First-principles data

1. aqueous conversion of [TeCl(OH)3(H2O)2] (octahedral, singlet) to [TeCl(OH)3(H2O)] (square pyramidal, singlet), balanced with H2O(l): ωB97M-V/SMD//B3LYP-D4 with 12 explicit outer waters and a learned potential's vibrations (remark: not checked against measurements; unsure by about 10 kJ/mol) ΔG°(25 °C) 12.0 kJ/mol
2. aqueous conversion of [Ta(C4H2O4)(OH)3(H2O)] (octahedral, singlet, ligand bound by 2 carboxyl O) to [Ta(C4H3O4)(OH)4(H2O)] (octahedral, singlet, ligand bound by 1 carboxyl O, protonated at carboxyl O), balanced by liquid water; ligand, in any protonation state: maleate: PBE0-D3(BJ)/SMD//B3LYP-D4 with no outer waters (remark: not checked against measurements) ΔG°(25 °C) -1.0 kJ/mol
3. aqueous conversion of [Ta(C6H4O2)2(OH)(H2O)2] (pentagonal bipyramidal, singlet, ligand bound by 4 phenolic O) to [Ta(C6H4O2)2(OH)(H2O)] (octahedral, singlet, ligand bound by 4 phenolic O), balanced by liquid water; ligand, in any protonation state: catecholate: ωB97M-V/SMD//B3LYP-D4 with no outer waters (remark: not checked against measurements) ΔG°(25 °C) -4.5 kJ/mol
4. aqueous conversion of [Ti(NO2)(OH)3(H2O)] (distorted octahedral, singlet, ligand bound by 2 O) to [Ti(NO2)(OH)3(H2O)2] (octahedral, singlet, ligand bound by 1 O), balanced by liquid water; ligand, in any protonation state: nitrite: ωB97M-V/SMD//B3LYP-D4 with no outer waters (remark: not checked against measurements) ΔG°(25 °C) 14.1 kJ/mol